## InGaAl2Sb4 in Amm2
TPSS results
V/N: 31.2 Å³/atom

## VNbN2 in P6_3/mmc
PBE results
remark: without LO-TO splitting
highest Γ-point phonon frequency: 620 1/cm

## Na3NbO8 in I-42m
PBE results
ΔEf: -1.35 eV per atom

## CaCu5-type SrCu5 in P6/mmm, -1% biaxial strain in the (0001) plane
PBEsol results
lowest optical-branch frequency at the BZ center (negative for an imaginary mode): 83.64 1/cm